When the reaction Hf(CH3)2Cp2* → Hf(cyclo[CCHCHCHCH])(CH3)2(Cp)* + H* on Hf/N-terminated HfN(100) is calculated with harmonic transition-state theory on optB88-vdW//rev-vdW-DF2 (remark: the same calculation in rev-vdW-DF2 missed its lab check on barriers; an adsorbed state has a lower form, perhaps behind a barrier; the saddle has no imaginary mode on a rigid slab), the log10 of the forward rate coefficient in s⁻¹ at 200 °C is 6.2, the log10 of the forward rate coefficient in s⁻¹ at 300 °C is 7.1 and the log10 of the forward rate coefficient in s⁻¹ at 400 °C is 7.7.